## At1 O6 Rb1 Sr2 in R-3
r²SCAN+D3(BJ)-ATM results
energy of formation: -1.82 eV per atom

## Cd2HgS2Te in Imm2, +3% biaxial strain in the (010) plane
HSE06 results
lattice constant a: 4.464 Å
lattice constant b: 12.65 Å
lattice constant c: 6.274 Å
density: 5.787 g/cm³
mean distance to the nearest neighbour: 2.623 Å
shortest distance from Hg to its first shell of neighbours: 2.599 Å

## L10 AuCu in P4/mmm, -1.6% uniaxial strain along [001]
HSE06 results
density of states within about 0.2 eV of the Fermi level: 0.203 states/eV per atom

## Cd1 Mg2 O4 Zn1 in P-4m2, -0.5% uniaxial strain parallel to [001]
BLYP results
volume: 13.6 Å³ per atom

## Ga7 N3 P4 in R3m
PET-OMat-S (machine-learned potential) results
volume: 16.8 Å³ per atom

## Cs2 F6 Ga1 Na1 in Fm-3m
vdW-DF-cx results
remark: without LO-TO splitting
top optical phonon: 483 cm⁻¹

## B2 Ga1 N1 P2 in P3m1
PBEsol results
transverse speed of sound in a polycrystal: 5.766 km/s
elastic Debye temperature: 834.2 K

## As2 Ba1 Hg1 Sr1 in Cmc2_1, keeping the BaSrHgP2 lattice
HSE06 results
theoretical band gap: 0.79 eV

## BiAsO4 in I41/a
HSE06 results
remark: without LO-TO splitting
top optical phonon: 829 cm⁻¹

## Al2 Pd1 in Fm-3m
PET-OMAD-S (machine-learned potential) results
shear modulus (Hill average): 44.62 GPa
Young's modulus (Hill average): 119.3 GPa
elastic constant C11: 170.7 GPa
elastic constant C12: 97.45 GPa
elastic constant C44: 50.93 GPa
Poisson's ratio (Hill average): 0.337

## Ag1 Cu1 Se4 Y2 in Cm
LDA results
energy of mixing from YCuSe2 and YAgSe2 in the C2/m structure: 19.05 meV/atom
hole mass (harmonic mean over directions): 0.362 m_e

## Ga7 In1 S2 Se6 in P3m1, -1% uniaxial strain parallel to [11-20]
MACE-MPA-0+D3(BJ) (machine-learned potential) results
energy relative to the unstrained cell: 0.585 meV/atom
uniaxial stress, positive in tension: -0.773 GPa

## PdAu2In in F-43m
LAK results
density of states within about 0.2 eV of the Fermi level: 0.333 states/eV per atom
mean Fermi velocity: 11.61 10⁵ m/s
energy relative to the P4/mmm structure: 21.38 meV/atom

## RuCoAl2 in Cmmm
MACE-MPA-0 (machine-learned potential) results
volume: 12.7 Å³ per atom

## Ga1 La3 O12 Sc4 in P-1
r2SCAN results
hole mass (harmonic mean over directions): 1.685 m_e

## Ag1 As1 Se1 in P-3m1
r²SCAN+D3(BJ) results
energy of formation: 0.09 eV per atom

## Ra2YPO6 in Fm-3m
BEEF-vdW results
bulk modulus: 142 GPa

## Ni1 Pt1 in R-3m, keeping the CuNi lattice
CHGNet 0.3.0 (machine-learned potential) results
lowest optical phonon at the zone centre (negative if imaginary): 104.5 cm⁻¹

## Hf5 Si1 in R32
HSE06 results
remark: without LO-TO splitting
top optical phonon: 319 cm⁻¹

## Cu2Al2SeS3 in C2
HISS results
volume: 19.3 Å³ per atom

## Ge4 Pd3 Pt1 Ti4 in P-43m
PET-OMat-S (machine-learned potential) results
shear modulus (Hill average): 55.56 GPa
Young's modulus (Hill average): 146.8 GPa
highest zone-centre vibration of the computed cell: 272.9 cm⁻¹
energy of mixing from TiPtGe and TiPdGe in the F-43m structure: 0.929 meV/atom
Poisson's ratio (Hill average): 0.321
longitudinal speed of sound in a polycrystal: 5.206 km/s

## Se4 Sn5 Te1 in Immm
PET-OMat-S (machine-learned potential) results
volume: 28.8 Å³ per atom

## CsKCd2P2 in P-3m1
PBEsol results
elastic Debye temperature: 234.6 K

## NaMgP in P-6m2
AM05 results
volume: 24.0 Å³ per atom

## H1 K1 Sn1 in Ama2
HSE06 results
volume: 28.2 Å³ per atom

## Co6 Ge1 Si2 Zn3 in Cmmm
LDA results
energy of formation: -0.39 eV per atom

## C2 La1 Ta1 in R-3m
PBEsol results
elastic Debye temperature: 473.5 K

## δ-WN in P-6m2
PBEsol results
lattice constant a: 2.845 Å
lattice constant c: 2.882 Å
density: 16.27 g/cm³
mean distance to the nearest neighbour: 2.185 Å
shortest distance from W to another atom: 2.185 Å
experimental value: a = 2.9 Å (hP2), density = 15940 kg/m³ (hexagonal)

## Ag2 Ge1 Te4 Zn1 in I-4, +1.2% [100]/[001] shear strain
r2SCAN results
mean distance to the nearest neighbour: 2.666 Å
shortest distance from Zn to its first shell of neighbours: 2.641 Å
longest distance from Zn to its first shell of neighbours: 2.650 Å

## Ir1 Mo1 Zn1 in P4mm
r2SCAN results
volume: 14.4 Å³ per atom

## Bi4 Cd1 Sr4 Zn1 in Cm
GW (G0W0 from r²SCAN) results
theoretical band gap: 0.46 eV

## TiZrS4 in Cm
r²SCAN+D3(BJ) results
highest zone-centre vibration of the computed cell: 372.5 cm⁻¹